Simulation summary

## ZrSnSe4 in P2/m, sheet, 2 layers
r2SCAN+D3(BJ) results
remark: doubtful
work function: 6.2 eV